First-principles data

Formula  System  Theory  Remark  Result
P42/nmc-phase ZrO2 whose cation sites are 6.25% Bi and whose O sites are 1.56% vacant, the vacancies compensating the dopant  cell and ions relaxed to zero stress, single Zr30Bi2O63 SQS cell  r²SCAN+rVV10  -  Bi effective coordination number 5.9; mean interatomic distance from Bi to its bonded neighbors 2.298 Å; Zr effective coordination number 6.5; mean interatomic distance from Zr to its bonded neighbors 2.150 Å; O effective coordination number 3.3; mean interatomic distance from O to its bonded neighbors 2.157 Å
Bi-doped polar orthorhombic ZrO2 (Pca2₁) with Bi on 12.5% of cation sites and charge-compensating vacancies on 3.12% of O sites  cell and ions relaxed to zero stress, single Zr28Bi4O62 SQS cell  r²SCAN+rVV10  -  Bi effective coordination number 5.6; mean interatomic distance from Bi to its bonded neighbors 2.287 Å; Zr effective coordination number 6.4; mean interatomic distance from Zr to its bonded neighbors 2.136 Å; O effective coordination number 3.2; mean interatomic distance from O to its bonded neighbors 2.146 Å
perovskite SrTiO3 with 1 Bi for Sr and 1 Li for Sr in 8 formula units  lowest arrangement found, stress-free, space group P4mm  r²SCAN+rVV10  not checked against measurements  effective coordination number (ECoN) of Bi 4.4; maximum Bi displacement from the ideal position 0.51 Å; ⟨Li–X⟩ bond length 2.075 Å; shortest Li–ligand distance 2.074 Å; effective coordination number (ECoN) of Li 4; maximum Li displacement from the ideal position 1.07 Å
P42/nmc-phase HfO2 whose cation sites are 6.25% Bi and whose O sites are 1.56% vacant, the vacancies compensating the dopant  cell and ions relaxed to zero stress, single Hf30Bi2O63 SQS cell  r²SCAN+rVV10  the tetragonal cell is distorted, and is tetragonal only on average  Bi effective coordination number 6.5; mean interatomic distance from Bi to its bonded neighbors 2.334 Å; Hf effective coordination number 6.6; mean interatomic distance from Hf to its bonded neighbors 2.133 Å; O effective coordination number 3.4; mean interatomic distance from O to its bonded neighbors 2.141 Å
anatase TiO2 with 2 Bi for Ti and 1 O vacancy in 16 formula units  lowest arrangement found, stress-free, space group P-1  r²SCAN+rVV10  not checked against measurements; the anatase cell is partly reconstructed  effective coordination number (ECoN) of Bi 5; maximum Bi displacement from the ideal position 0.43 Å; maximum O displacement from the ideal position 1.24 Å